Computed values

* monoclinic NaGe3SbTe5 [Cm, monoclinic]: r2SCAN+rVV10 magnetic moment 0.00 Bohr magnetons per atom
* monoclinic Ni5B2 [C2/c, monoclinic], P_i defect: r2SCAN volume change on inserting one P atom 13.0 Å³, net cell magnetic moment change ΔM for one added P atom 0.00 μ_B
* LaNiIn [P-62m], (11-21) surface, no spin: r2SCAN surface energy 0.97 J/m2
* cubic Ag32TaSc31 [Im-3m, cubic]: PBEsol (remark: the magnetic order is undecided) magnetic moment 0.00 Bohr magnetons per atom